BCl3 on hydroxylated SrO-terminated tetragonal SrTiO3(001) with 3.3 μ2-OH (Sr–OH–Sr) and 3.3 lattice OH per nm², molecular adsorption, coverage 0.83 nm⁻² by r²SCAN+rVV10 (remark: the real surface's reconstruction is left out; the surface is metastable, as it has a lower form; at best metastable, as a reacted form is lower in r2SCAN+rVV10; a bond of the surface opens) → deformation energy of the surface 1.38 eV, deformation energy of the adsorbate 2.78 eV, interaction energy of the deformed adsorbate and surface -7.47 eV, nonlocal dispersion term of the adsorption energy -0.40 eV, zero-point energy change on adsorption 0.03 eV, highest harmonic wavenumber of the adsorbate 1177 cm-1
O2/fluorinated MgO(111), 13.1 nm⁻² bridging F, molecular adsorption, coverage 1.09 nm⁻² by r²SCAN+rVV10 → deformation energy of the surface 0.00 eV, deformation energy of the adsorbate 0.00 eV, interaction energy of the deformed adsorbate and surface -0.11 eV, nonlocal dispersion term of the adsorption energy -0.07 eV, zero-point energy change on adsorption 0.01 eV, highest harmonic wavenumber of the adsorbate 1623 cm-1
CF4 adsorbate on a bare m-HfO2(001) slab, molecular adsorption, coverage 0.95 nm⁻² by r²SCAN+rVV10 (remark: the surface is metastable, as it has a lower form) → deformation energy of the surface 0.03 eV, deformation energy of the adsorbate 0.06 eV, interaction energy of the deformed adsorbate and surface -0.49 eV, nonlocal dispersion term of the adsorption energy -0.22 eV, zero-point energy change on adsorption 0.02 eV, highest harmonic wavenumber of the adsorbate 1289 cm-1
SiH3(NMe2) adsorbed on bare Ge(111), with adatoms and rest atoms (2×2), coverage 0.60 per nm², intact by r²SCAN+rVV10 → deformation energy of the surface 0.05 eV, deformation energy of the adsorbate 0.10 eV, interaction energy of the deformed adsorbate and surface -0.85 eV, nonlocal dispersion term of the adsorption energy -0.26 eV
CO2/In0.5Ga0.5As(110), clean surface, molecular adsorption, coverage 0.69 nm⁻² by r²SCAN+rVV10 (remark: the alloy is an ordered stand-in) → deformation energy of the surface 0.01 eV, deformation energy of the adsorbate 0.00 eV, interaction energy of the deformed adsorbate and surface -0.36 eV, nonlocal dispersion term of the adsorption energy -0.15 eV, zero-point energy change on adsorption 0.01 eV, highest harmonic wavenumber of the adsorbate 2383 cm-1
acetylacetone (enol) adsorbed on Si(111), with one F on each top Si atom, molecular adsorption, coverage 0.87 nm⁻² by r²SCAN+rVV10 (remark: an idealized termination) → deformation energy of the surface 0.12 eV, deformation energy of the adsorbate 0.01 eV, interaction energy of the deformed adsorbate and surface -0.51 eV, nonlocal dispersion term of the adsorption energy -0.30 eV
NH2 adsorbed on unpassivated 4H-SiC(11-20), molecular adsorption, coverage 0.93 nm⁻² by r²SCAN+rVV10 → deformation energy of the surface 0.98 eV, deformation energy of the adsorbate 0.03 eV, interaction energy of the deformed adsorbate and surface -4.46 eV, nonlocal dispersion term of the adsorption energy -0.12 eV, zero-point energy change on adsorption 0.19 eV, highest harmonic wavenumber of the adsorbate 3592 cm-1
iPrOH adsorbed on bare Si0.5Ge0.5(100), with buckled dimers (p(2×2)), molecular adsorption, coverage 0.82 nm⁻² by r²SCAN+rVV10 (remark: one random arrangement of the alloy) → deformation energy of the surface 0.21 eV, deformation energy of the adsorbate 0.14 eV, interaction energy of the deformed adsorbate and surface -1.72 eV, nonlocal dispersion term of the adsorption energy -0.31 eV
ZnEt2 adsorbed on amorphous Ta2O5 with 4.7 OH per nm², molecular adsorption, coverage 0.79 nm⁻² by r²SCAN+rVV10 (remark: one small patch, and a learned potential made the glass; the surface is metastable, as it has a lower form) → deformation energy of the surface 0.21 eV, deformation energy of the adsorbate 0.21 eV, interaction energy of the deformed adsorbate and surface -1.41 eV, nonlocal dispersion term of the adsorption energy -0.50 eV
CH4 adsorbed on fluorinated bixbyite Y2O3(111), with 9.3 F per nm², coverage 0.52 per nm², intact by r²SCAN+rVV10 (remark: one of several forms of this termination) → deformation energy of the surface 0.01 eV, deformation energy of the adsorbate 0.01 eV, interaction energy of the deformed adsorbate and surface -0.23 eV, nonlocal dispersion term of the adsorption energy -0.10 eV, zero-point energy change on adsorption 0.04 eV, highest harmonic wavenumber of the adsorbate 3164 cm-1
Mo(CO)6 adsorbed on bare AlN(10-10), coverage 1.08 per nm², intact by r²SCAN+rVV10 (remark: a bond of the surface opens) → deformation energy of the surface 4.43 eV, deformation energy of the adsorbate 6.18 eV, interaction energy of the deformed adsorbate and surface -14.55 eV, nonlocal dispersion term of the adsorption energy -0.70 eV
C2H6 adsorbate on the (110) face of fluorinated rutile SnO2, 4.7 terminal F/nm² and 4.7 bridging F/nm², molecular adsorption, coverage 0.78 nm⁻² by r²SCAN+rVV10 → deformation energy of the surface 0.00 eV, deformation energy of the adsorbate 0.00 eV, interaction energy of the deformed adsorbate and surface -0.24 eV, nonlocal dispersion term of the adsorption energy -0.16 eV
SiMe3(NHSiMe3) adsorbed on bare bixbyite In2O3(111), molecular adsorption, coverage 0.56 nm⁻² by r²SCAN+rVV10 (remark: at best metastable, as a reacted form is lower in r2SCAN+rVV10) → deformation energy of the surface 0.08 eV, deformation energy of the adsorbate 0.18 eV, interaction energy of the deformed adsorbate and surface -1.65 eV, nonlocal dispersion term of the adsorption energy -0.71 eV
SiH3(NiPr2) adsorbed on fluorinated anatase TiO2(101), with 5.2 terminal F and 5.2 bridging F per nm², coverage 0.86 per nm², intact by r²SCAN+rVV10 (remark: the gap nearly closes, so it's sensitive to the cell and method) → deformation energy of the surface 0.17 eV, deformation energy of the adsorbate 0.09 eV, interaction energy of the deformed adsorbate and surface -1.09 eV, nonlocal dispersion term of the adsorption energy -0.39 eV
CH4 adsorption on the pristine 2×1 diamond(100) surface with symmetric dimers, molecular adsorption, coverage 0.99 nm⁻² by r²SCAN+rVV10 (remark: a lower magnetic state wasn't used) → deformation energy of the surface 0.00 eV, deformation energy of the adsorbate 0.00 eV, interaction energy of the deformed adsorbate and surface -0.16 eV, nonlocal dispersion term of the adsorption energy -0.12 eV, zero-point energy change on adsorption 0.02 eV, highest harmonic wavenumber of the adsorbate 3148 cm-1
atomic N adsorbed on GaN(10-10), with one OH on each top Ga and one H on each top N, coverage of 1.01 nm⁻² by r²SCAN+rVV10 (remark: at best metastable, as a reacted form is lower in r2SCAN+rVV10; a bond of the surface opens) → deformation energy of the surface 2.47 eV, interaction energy of the deformed adsorbate and surface -3.56 eV, nonlocal dispersion term of the adsorption energy -0.11 eV, zero-point energy change on adsorption 0.10 eV, highest harmonic wavenumber of the adsorbate 1140 cm-1
SOCl2 adsorbed on Ir(111)-(2×2)-O with 0.25 ML O in fcc hollows, molecular adsorption, coverage 0.98 nm⁻² by r²SCAN+rVV10 (remark: at best metastable, as a reacted form is lower in r2SCAN+rVV10) → deformation energy of the surface 0.29 eV, deformation energy of the adsorbate 0.03 eV, interaction energy of the deformed adsorbate and surface -1.73 eV, nonlocal dispersion term of the adsorption energy -0.52 eV, zero-point energy change on adsorption 0.04 eV, highest harmonic wavenumber of the adsorbate 1250 cm-1
PH3 adsorbed on hydroxylated monoclinic ZrO2(-111), with 2.3 terminal OH, 2.3 bridging OH and 2.3 H2O per nm², coverage 0.75 per nm², intact by r²SCAN+rVV10 → deformation energy of the surface 0.09 eV, deformation energy of the adsorbate 0.04 eV, interaction energy of the deformed adsorbate and surface -0.78 eV, nonlocal dispersion term of the adsorption energy -0.21 eV, zero-point energy change on adsorption 0.07 eV, highest harmonic wavenumber of the adsorbate 2460 cm-1
O2 adsorbed on β-Si3N4(0001) with 6.0 Si-H and 6.0 NH per nm², coverage 0.67 per nm², intact by r²SCAN+rVV10 (remark: at best metastable, as a reacted form is lower in r2SCAN+rVV10; a bond of the surface opens) → deformation energy of the surface 2.43 eV, deformation energy of the adsorbate 2.22 eV, interaction energy of the deformed adsorbate and surface -6.49 eV, nonlocal dispersion term of the adsorption energy -0.16 eV, zero-point energy change on adsorption 0.07 eV, highest harmonic wavenumber of the adsorbate 967 cm-1
RuO4 on an initially clean (111) surface of CoSi2, topmost layers Si-Co-Si, molecular adsorption, coverage 0.91 nm⁻² by r²SCAN+rVV10 (remark: partly dissociated, with a bond stretched by over 18%; at best metastable, as a reacted form is lower in r2SCAN+rVV10; a bond of the surface opens) → deformation energy of the surface 1.90 eV, deformation energy of the adsorbate 9.06 eV, interaction energy of the deformed adsorbate and surface -18.06 eV, nonlocal dispersion term of the adsorption energy -0.44 eV, zero-point energy change on adsorption 0.02 eV, highest harmonic wavenumber of the adsorbate 903 cm-1
acetic acid adsorbed on α-cristobalite SiO2(101) with 4.9 Si-H per nm², molecular adsorption, coverage 0.61 nm⁻² by r²SCAN+rVV10 (remark: at best metastable, as a reacted form is lower in r2SCAN+rVV10) → deformation energy of the surface 0.04 eV, deformation energy of the adsorbate 0.01 eV, interaction energy of the deformed adsorbate and surface -0.46 eV, nonlocal dispersion term of the adsorption energy -0.20 eV
SiH2Cl2 adsorbed on bare NiO(100), coverage 0.73 per nm², intact by r²SCAN+rVV10 (remark: no Hubbard U) → deformation energy of the surface 0.98 eV, deformation energy of the adsorbate 3.19 eV, interaction energy of the deformed adsorbate and surface -5.85 eV, nonlocal dispersion term of the adsorption energy -0.40 eV, zero-point energy change on adsorption 0.03 eV, highest harmonic wavenumber of the adsorbate 2247 cm-1
WF6/r-GeO2(110) (clean), molecular adsorption, coverage 0.93 nm⁻² by r²SCAN+rVV10 (remark: partly dissociated, with a bond stretched by over 18%) → deformation energy of the surface 1.31 eV, deformation energy of the adsorbate 3.70 eV, interaction energy of the deformed adsorbate and surface -6.02 eV, nonlocal dispersion term of the adsorption energy -0.46 eV
aniline adsorbed on bare α-Al2O3(1-102), molecular adsorption, coverage 0.82 nm⁻² by r²SCAN+rVV10 → deformation energy of the surface 0.28 eV, deformation energy of the adsorbate 0.12 eV, interaction energy of the deformed adsorbate and surface -2.37 eV, nonlocal dispersion term of the adsorption energy -0.48 eV
Ti(OiPr)4 adsorbed on bare Ti(0001), molecular adsorption, coverage 0.64 nm⁻² by r²SCAN+rVV10 (remark: partly dissociated, with a bond stretched by over 18%; the slab's magnetism is unchecked; the slab's magnetism is probably much exaggerated; at best metastable, as a reacted form is lower in r2SCAN+rVV10) → deformation energy of the surface 1.57 eV, deformation energy of the adsorbate 6.00 eV, interaction energy of the deformed adsorbate and surface -12.39 eV, nonlocal dispersion term of the adsorption energy -1.32 eV
pyridine adsorbed on GaAs(100)-(2×2), ending in As dimers with one H each, molecular adsorption, coverage 0.78 nm⁻² by r²SCAN+rVV10 → deformation energy of the surface 0.04 eV, deformation energy of the adsorbate 0.01 eV, interaction energy of the deformed adsorbate and surface -0.54 eV, nonlocal dispersion term of the adsorption energy -0.34 eV
Ru(EtCp)2 adsorbed on hydroxylated β-Ga2O3(010), with 5.8 terminal OH and 5.8 bridging OH per nm², coverage 0.73 per nm², intact by r²SCAN+rVV10 → deformation energy of the surface 0.09 eV, deformation energy of the adsorbate 0.02 eV, interaction energy of the deformed adsorbate and surface -1.18 eV, nonlocal dispersion term of the adsorption energy -0.68 eV